Calculations on the (11-20) surface of Sr2P in R-3m (8.8 Å film) with optB88-vdW (remark: doubtful: it includes the strain energy of another functional's geometry) yield a surface energy γ of 0.64 J/m^2. Calculations on a (100) slab of lanthanum ruthenium iron phosphide (LaRuFeP2) in I-4m2 (film thickness 7.8 Å) with PBEsol yield a surface energy γ of 1.81 J/m^2. With optPBE-vdW, we obtain for a (101) slab of Hf-Al-Pb compound Hf5AlPb2 in I4/mcm (film thickness 12.3 Å) (remark: doubtful: it includes the strain energy of another functional's geometry) a surface energy γ of 1.59 J/m^2. With HSE06, we obtain for ordered Ba0.5Ca0.5ZnSn(11-20) surface in P-3m1 (film thickness 9.3 Å) (remark: doubtful: it includes the strain energy of another functional's geometry) a surface energy γ of 0.64 J/m^2. Calculations on a (0001) slab of zirconium nitride (Zr3N2) in R-3c (film thickness 7.8 Å) with optB88-vdW (remark: doubtful: it includes the strain energy of another functional's geometry) yield a surface energy γ of 2.65 J/m^2. Calculations on Al2NP(110) surface in Pmc21 (film thickness 12.0 Å) with LDA (remark: doubtful: it includes the strain energy of another functional's geometry) yield a surface energy γ of 1.00 J/m^2. Calculations on a (110) slab of Ti-Pt-Cu-Al compound TiPt2CuAl2 in P2/m (film thickness 7.5 Å) with HSE06 (remark: doubtful: it includes the strain energy of another functional's geometry) yield a surface energy γ of 1.19 J/m^2. Calculations on a (010) slab of yttrium hafnium phosphide (Y5HfP6) in C2/m (film thickness 17.6 Å) with MACE-MPA-0 (machine-learned potential) yield a surface energy γ of 1.42 J/m^2.